Formula & System & Method & Remark & Infrared intensity (per cell, field normal to the surface) [km/mol] \\
\hline
otherwise H-passivated Si(001)-(2×1) surface & band of the symmetric Ge-H stretch of GeH3 bonded to Ge (one mode per cell) at the reacting site after the step GeH4(g) → GeH3* + H* (at the two atoms of one dimer (bare Ge and bare Ge)), 2.4 nm² cell & DFT-PBEsol & not checked against measurements; the product may have lower forms & 25 \\
α-cristobalite SiO2(101) with 4.9 single silanols per nm² & band of the O-H stretch of hydrogen-bonded OH bonded to Si (2 modes per cell) at the reacting site before the step Hf-O-H* + HfCl4 → Hf-O-HfCl3* + HCl (earlier: HfCl4 binds at O-H and loses Cl as HCl, then H2O replaces the grafted group's Cl with OH, releasing HCl (three times)), 1.6 nm² cell & DFT-PBEsol & not checked against measurements & 540 \\